First-principles data

| crystal | symmetry | case | method | remark | result |
|---|---|---|---|---|---|
| TiTaO4 | P21/c | neutral O vacancy (next to 1 Ta and 2 Ti), 36-atom cell, from the pure elements | DFT-PBEsol | doubtful | formation energy 5.9 eV |
| cubic NbC | - | chromium replacing niobium (Cr_Nb), sublattice concentration 1/16 | DFT-r2SCAN | doubtful | net spin moment of the cell 1.274 μB |
| YPdZn4 | F-43m | hafnium replacing yttrium (Hf_Y), sublattice concentration 1/4 | DFT-PBEsol | doubtful: the cells may differ in a second way, such as a distortion that only some of them made, so their differences needn't come from the stated change | substitution energy 1.0 eV |
| Fe6ZnInN2 | Fm-3m | neutral iron-on-indium antisite defect (Fe_In), vs. pure elements, 40 atoms/cell | DFT-HSE06 | doubtful: it includes the strain energy of another functional's geometry | formation energy -1.3 eV |